Calculated properties

GaAl$_4$As$_5$ (#119) by PBEsol+D3(BJ) -> calculated lowest direct bandgap 1.438 eV
Ba$_2$LaTaO$_6$ (#12) by r2SCAN+D3(BJ)+SOC -> calculated lowest direct bandgap 4.235 eV
Cd$_3$ZnS$_4$ (#160) by MS1 -> calculated lowest direct bandgap 1.641 eV
In$_3$AlSbAs$_3$ (#160) by HSE06 -> calculated lowest direct bandgap 0.527 eV, orientationally averaged effective hole mass (harmonic average) 0.099 m_e